{"formula": "monoclinic C6H12O", "sg": "Pc, monoclinic", "case": "substitutional Be on the C site", "xc": "the study of a defect (r2SCAN+rVV10, against HSE06's band edges)", "defect formation energy E_f (E_F at midgap, most favorable chemical potentials) [eV]": 3.27}
{"formula": "trigonal ordered Mg0.8Cd0.2Te", "sg": "P3m1, trigonal", "case": "substitutional Na on the Cd site", "xc": "the study of a defect (r2SCAN+rVV10, against HSE06's band edges, with one trapped carrier's self-interaction removed)", "defect formation energy E_f (E_F at midgap, most favorable chemical potentials) [eV]": 0.36}